Computed values

Q: What does r²SCAN with HSE06 band edges give for interstitial Li in Ti2O(PO4)2 (space group P-1) (remark: further charges may be stable)?
A: The zero phonon line (hole capture at charge 0) is 3.49 eV, the relaxation energy (hole capture at charge 0) is 0.93 eV, the mean phonon energy (hole capture at charge 0) is 108 meV, the lower bound on the Huang Rhys factor (hole capture at charge 0) is 8.6, the classical barrier to nonradiative capture (hole capture at charge 0) is 1.77 eV and the emission peak if radiative (hole capture at charge 0) is 2.56 eV.

Q: What does HSE06 give for the half-Heusler LiCdAs (100) surface (top layer a half-occupied layer of LiCd, then As, from the bulk band edges)?
A: The electron affinity is 2.98 eV.

Task: estimate the HSE06 result for F on O's site next to Hf on Si's site in α-quartz SiO2 (space group P3221).
Answer: net spin moment (charge +1) 0 μB and net spin moment (charge -1) 0 μB

Task: estimate the r2SCAN result for the (111) facet of orthorhombic gadolinium cuprate (Gd2CuO4) (space group #64) (top layer a half-occupied layer of O, then 2 Gd).
Answer: outer atoms move out from slab middle (O) -0.20 Å

Task: estimate the DD-RSH-CAM result for interstitial H in ScAl7N8 (space group Cm).
Answer: transition level above valence band (+1/-1) 3.95 eV and transition level below conduction band (+1/-1) 2.11 eV

Task: estimate the r2SCAN result for a neutral Pd vacancy in Sr3PdGa10O20 (space group C2/m) (Pd-rich).
Answer: formation energy 5.95 eV

Task: estimate the r2SCAN result for the (100) surface of CuAs2O6 (space group C2/c) (ending in half a plane of Cu over O).
Answer: surface energy 0.60 J/m²

Q: What does r²SCAN+rVV10 with HSE06 band edges give for a F atom occupying a Te lattice site in trigonal YCuTe2 (space group #156) (site 1b at 1/3 2/3 0.75)?
A: The transition level above valence band (+1/0) is 1.10 eV and the transition level below conduction band (+1/0) is 0.03 eV.

Q: What does r²SCAN with HSE06 band edges give for a N atom occupying a S lattice site in kesterite Ag2ZnGeS4?
A: The unpaired electrons (charge 0) is 1 and the unpaired electrons (charge -1) is 0.00.

Task: estimate the r²SCAN+rVV10 result for the (0001) surface of WSeS (space group P-3m1) (ending in Se over W).
Answer: outer atoms move out from slab middle (Se) 0.00 Å

Q: What does r2SCAN give for the tetragonal Hf2Pt2InSb (101) surface (space group #122) (top layer a half-occupied layer of Pt, then HfSb, from the bulk band edges)?
A: The electron affinity is 3.37 eV.

Task: estimate the r²SCAN+rVV10 with HSE06 band edges result for a Te self-interstitial in cubic Mg3HgTe4 (space group #215).
Answer: zero phonon line (electron capture at charge +1) 1.35 eV, relaxation energy (electron capture at charge +1) 0.54 eV, emission peak if radiative (electron capture at charge +1) 0.81 eV and emission width at 300 K (electron capture at charge +1) 0.40 eV

Task: estimate the r²SCAN with HSE06 band edges result for a vacant Mg site in orthorhombic MgSn2O5 (space group #63).
Answer: transition level above valence band (+1/0) 1.57 eV, transition level below conduction band (+1/0) 2.03 eV, transition level above valence band (-1/-2) 2.63 eV and transition level below conduction band (-1/-2) 0.97 eV

Task: estimate the r²SCAN with HSE06 band edges result for a Co atom occupying a Sc lattice site in delafossite copper scandium oxide (space group #166).
Answer: zero phonon line (hole capture at charge -2) 3.28 eV, relaxation energy (hole capture at charge -2) 0.45 eV, mean phonon energy (hole capture at charge -2) 57 meV, lower bound on the Huang Rhys factor (hole capture at charge -2) 8.0, classical barrier to nonradiative capture (hole capture at charge -2) 4.38 eV and emission peak if radiative (hole capture at charge -2) 2.82 eV

Task: estimate the r2SCAN result for the orthorhombic MgAlON (110) surface (space group #29) (top layer O, then Mg, from the bulk band edges).
Answer: electron affinity 1.21 eV

Q: What does r2SCAN give for triclinic MgMo3S4 (space group #2)?
A: The energy above hull is 0.0 meV/atom, the cohesive energy is 4.79 eV/atom and the density is 5.15 g/cm³.

Task: estimate the r²SCAN+rVV10 result for a self-trapped hole in defect chalcopyrite ZnGa2Te4 (space group I-4) (remark: no self-trapped carrier was found).
Answer: trapping energy 0.00 eV

Task: estimate the r²SCAN+rVV10 result for the cubic Cd8Te7Se (110) surface (space group #216) (top layer a half-occupied layer of Cd4Te4, then Cd4Te3Se, from the bulk band edges).
Answer: ionization energy 5.67 eV

Q: What does r²SCAN+rVV10 give for the trigonal NiGa2Se4 (0001) surface (space group #164) (top layer Se, then Ga, from the bulk band edges)?
A: The ionization energy is 4.87 eV.

Q: What does r²SCAN with HSE06 band edges give for a H interstitial in trigonal LaPdSbO6 (space group #149)?
A: The transition level above valence band (+1/0) is 2.35 eV, the transition level below conduction band (+1/0) is 1.20 eV, the transition level above valence band (0/-1) is 3.10 eV and the transition level below conduction band (0/-1) is 0.45 eV.

Q: What does r2SCAN give for the (110) surface of Pd3S (space group Cmcm) (ending in Pd over S, Pd and 2 Pd)?
A: The surface energy is 1.12 J/m².

Q: What does r2SCAN give for the (001) surface of VRh (space group P4/mmm) (ending in half a plane of Rh over V)?
A: The work function is 4.20 eV.

Q: What does HSE06 give for a N atom occupying an O lattice site in orthorhombic arsenic pentoxide (As2O5) (space group #19) (site 4a at 0.21 0.22 0.25)?
A: The transition level above valence band (0/-1) is 2.37 eV and the transition level below conduction band (0/-1) is 1.40 eV.

Task: estimate the r2SCAN result for a chemically disordered alloy of Co2Mn0.5Hf0.5Sn (space group #225).
Answer: mean nearest neighbour distances (Co–Mn) 2.63 Å and mean nearest neighbour distances (Co–Hf) 2.65 Å

Q: What does r2SCAN give for the (111) surface of Mg3Nb2O8 (space group C2/m) (ending in half a plane of O over half a plane of O and Mg, from the bulk band edges)?
A: The electron affinity is 3.65 eV.

Task: estimate the HSE06 result for a Ge atom occupying an Y lattice site complexed with a Ca atom occupying an Y lattice site in cubic yttrium oxide (remark: some electrons of Ca_Y–Ge_Y(-4) may be the host's own; shallow levels aren't counted).
Answer: lowest stable charge -4 e

Task: estimate the r2SCAN result for the (121) facet of vysotskite (palladium sulfide) (space group #84) (top layer S, then S and Pd).
Answer: surface energy 0.88 J/m²

Q: What does r²SCAN with HSE06 band edges give for substitutional Sb in lonsdaleite silicon (in the growth that favours it most)?
A: The formation energy with Fermi level at valence band top (charge +1) is 0.41 eV and the formation energy with Fermi level at valence band top (charge 0) is 1.36 eV.

Task: estimate the r²SCAN+rVV10 with HSE06 band edges result for Pr on Ag's site in AgAuCl4 (space group C2/c) (in equilibrium with the phases into which the crystal would decompose).
Answer: formation energy with Fermi level in mid gap 1.89 eV

Task: estimate the HSE06 result for the monoclinic Ca2WO5 (100) surface (space group #5) (top layer O, then Ca, from the bulk band edges).
Answer: ionization energy 6.45 eV

Q: What does r²SCAN+U give for double perovskite Ba2NiOsO6?
A: The nearest neighbours (Os–O) is 1.93 Å, the nearest neighbours (Ni–O) is 2.09 Å and the nearest neighbours (Ba–O) is 2.85 Å.

Q: What does r2SCAN give for a chemically disordered alloy of Ba0.905Sr0.095TiO3 (space group #221) (remark: The cell didn't keep the structure that is given, since the atoms of one kind of site moved 0.14 Å together, so its values are those of a distorted form)?
A: The volume is 12.9 Å³ per atom.